rhombohedral ordered Cd0.8Zn0.2Se0.4Te0.6 (R3m, No. 160) by EV93 → conduction-band effective mass 0.12 m_0
trigonal LaPtAsO6 (P312, No. 149) by HISS → conduction-band effective mass 2.90 m_0
Na4Li2PSb (Amm2) by DFT (LDA) → conduction-band effective mass 0.11 m_0
trigonal TiSi5C6 (P3m1, No. 156) by DFT (r2SCAN) → conduction-band effective mass 1.05 m_0
monoclinic K2HgBr2Cl2 (C2/m, No. 12) by r2SCAN+D3(BJ)-ATM → conduction-band effective mass 0.43 m_0
Cu2ZrSeS2 (Cm) by DFT (r2SCAN) → conduction-band effective mass 0.85 m_0
GaAlB2AsP3 (Pm) by DFT (PBEsol) → conduction-band effective mass 0.35 m_0
cubic LuSeCl (F-43m, No. 216) by vdW-DF-C09 → conduction-band effective mass 0.45 m_0
hexagonal FrLuTe2 (P63/mmc, No. 194) by r2SCAN+D3(BJ) → conduction-band effective mass 0.43 m_0
rhombohedral ordered Ga0.5In0.5S (R3m, No. 160) by LMBJ (remark: doubtful: the gap is so narrow that the bands may be inverted) → conduction-band effective mass 0.21 m_0
CsYTe2 (R3m) by DFT (r2SCAN) → conduction-band effective mass 0.52 m_0
monoclinic Sn3Zn3Te5Se (Cm, No. 8) by hybrid DFT (HSE06) (remark: doubtful) → conduction-band effective mass 0.26 m_0